DFT results

Y₃Pt₈Ga₃ in Pm3̄m by r²SCAN → cell volume per atom 19.0 Å³/atom
CdZn₂Sn₃N₆ in Pc by r2SCAN+rVV10 → density 6.74 g/cm^3, ΔE vs. competing phases 36 meV/atom, cohesive energy 3.73 eV/atom
TlInCl₂ in Amm2 by r2SCAN+rVV10 (on a learned potential's structures, which DFT didn't relax again where its forces were small, with any size correction from that potential's own relaxations) → 3D Cl vacancy migration barrier 0.58 eV
Zr5ZnSn3 in Pnma by r²SCAN → incompressibility 110 GPa
TiNbO₃ (112̄0) in R3̄ by r²SCAN → surface formation energy 1.43 J/m²
Ba₃Cu₂ScInO₅Te₂ (010) in Cmcm by r²SCAN (remark: may be polar) → surface formation energy 1.14 J/m²
Ba₃SbTe in P3m1, spin-unpolarized by r2SCAN+rVV10 → cell volume per atom 53.7 Å³/atom
Ag₈PbMg₁₆CdGa₆S₃₂ (221) in P4̄2m by r²SCAN (remark: perhaps lowered by a distortion) → surface formation energy 0.69 J/m²